Computed values

| Compound | Case | Functional | Result |
|---|---|---|---|
| the transition state of the gas-phase abstraction RhH(CO)4 + O → Rh(CO)4 + OH | triplet path | ωB97X-D3(BJ) | breaking rhodium–hydrogen bond distance 1.59 Å; MBO of the breaking Rh–H bond 0.72; r_O–H (forming bond) 1.95 Å; Mayer's bond order for the nascent oxygen-hydrogen bond 0.07 |
| RhH(PF$_3$)$_4$ + CH$_3$ → Rh(PF$_3$)$_4$ + CH$_4$ (abstraction, gas phase) | - | ωB97X-D3(BJ) | d(Rh-H) for the reacting bond of reactant 1 1.59 Å; Mayer bond index for the Rh-H bond that reacts in the first reactant 0.77; net charge on the Rh atom in reactant 1 by Hirshfeld partitioning -0.02 e |